r2SCAN run on Pd2H3 [Fdd2], (101) surface (remark: perhaps lowered by a distortion) finished: surface energy σ = 0.52 J/m^2
r2SCAN+rVV10 run on Ca3PbTe4 [Pmmm] finished: G = 26 GPa, Young's modulus E = 65 GPa
AMSET (on r2SCAN's bands) run on BeIrSbS2 [Pca21, orthorhombic], wavelength: 430, thickness: 500, diameter: 20, bias: 1.2, gap: HSE06, bands: semilocal finished: μe in the photodiode = 107.0 cm² V⁻¹ s⁻¹, hole mobility in the photodiode = 66.0 cm² V⁻¹ s⁻¹
r2SCAN run on CrB-type ScSi, (111) surface plane finished: work function = 4.09 eV
r2SCAN+U with independent particles and HSE06's gap, at long wavelengths run on CuTiO3 [P-1, triclinic], gap: HSE06, wavelength: 193, thickness: 500 finished: independent-particle refractive index in the long-wavelength limit = 2.24, long-wavelength birefringence in the independent-particle approximation = 0.238
r2SCAN+U run on CuSiF6 [P-1, triclinic] finished: ΔHf = -2.83 eV/atom
r2SCAN+rVV10 run on ordered In0.75Ga0.25Se0.25S0.75 [Pm, monoclinic] finished: G = 23 GPa, Young's modulus E = 55 GPa
r2SCAN run on SrMgSnO4 [Pmc21, orthorhombic] finished: mass density = 5.72 g/cm³, decomposition energy ΔEd (compound minus competing phases) = 72 meV/atom, crystal binding energy relative to isolated atoms = 5.12 eV/atom
r2SCAN run on TiBeSi [P63/mmc, hexagonal] finished: ρ(300 K) = 13.2 micro-ohm cm
r2SCAN, from the optical spectrum run on Ca2Sc4SiS5 [P2/m, monoclinic] finished: free-carrier plasma frequency ωp = 3.24 eV
r2SCAN run on rhombohedral KNbO3 [R3m, rhombohedral] finished: static dielectric constant = 33.7; vs observed: KNbO3 (Amm2): static permittivity = 700 (293 K, approximate value)
r2SCAN run on Mg2OsAg [Fm-3m, cubic] finished: V/N = 16.0 Å^3/atom
Boltzmann equation in r2SCAN run on CsB2AsO6 [Pna21, orthorhombic], temperature: 300 finished: mean fractional phonon linewidth at room temperature from r²SCAN Boltzmann transport calculations = 10.19 %
strained cells' levels (r2SCAN, without spin-orbit coupling) run on LuAu3O6 [C2/m, monoclinic], temperature: 900, bands: hse06, carriers: electrons, doping: 19 finished: CBM deformation potential E_def = 4.0 eV
r2SCAN run on Y2Os3Si [P63/mmc, hexagonal] finished: mass density = 12.25 g/cm³, decomposition energy ΔEd (compound minus competing phases) = 116 meV/atom, crystal binding energy relative to isolated atoms = 6.64 eV/atom, D(EF) = 0.75 per eV per atom
r2SCAN run on SrIr2Sb2 [P4/nmm, tetragonal] finished: ΔHf = -0.58 eV/atom
PBEsol+DMFT at 600 K with no U on the anions run on FeO [Immm], double counting: following, bands: pbesol, kelvin: 600, wavelength: 633 finished: energy gap of the paramagnetic state in the DFT+DMFT calculation of optical properties = 1.0 eV, DMFT reflectance at 633 nm = 13 %, absorption coefficient at a wavelength of 633 nm from dynamical mean-field theory = 0.2 per μm, photon energy at which an insulator's DMFT absorption coefficient reaches 5 μm⁻¹ = 3.3 eV, solar-weighted absorptance of a 200 nm layer from dynamical mean-field theory = 9 %
HSE06 run on Mg2HgPo3 [Fdd2, orthorhombic] finished: calculated min. direct gap = 0.72 eV
AMSET without the carriers' screening of phonons (r2SCAN's bands fitted to HSE06's, with spin-orbit coupling) run on Ag2MgGeTe4 [I-42m], temperature: 600, bands: hse06, carriers: electrons, doping: 19 finished: electron mobility at 600 K (AMSET) = 220 cm² V⁻¹ s⁻¹, AMSET-calculated n-type mobility at 600 K along the axis with the second-highest mobility = 220 cm² V⁻¹ s⁻¹, POP share of the total electron scattering rate at 600 K (pure crystal) = 91 %, polar optical phonon scattering rate of electrons in the pure crystal at 600 K = 32.7 per ps, electron mobility at n = 10¹⁹ cm⁻³ and 600 K (AMSET) = 120 cm² V⁻¹ s⁻¹, σ (AMSET, ne = 10¹⁹ cm⁻³, T = 600 K) = 193 S/cm
r2SCAN run on Ta4W7O31 [Cm, monoclinic] finished: V/N = 13.9 Å^3/atom
r2SCAN run on MnSn2 [I4/mcm, tetragonal] finished: magnetic moment = 0.00 μ_B/atom
HSE06 run on BiF3 [R-3c, rhombohedral] finished: calculated min. direct gap = 4.19 eV
r2SCAN+rVV10 run on Sr2PtAu [Fm-3m, cubic] finished: B0 = 56 GPa
HSE06 run on PbSb2O6-type CaSb2O6 finished: calculated VBM–CBM gap = 4.78 eV; vs observed: band gap = 3.6 eV (layered structure)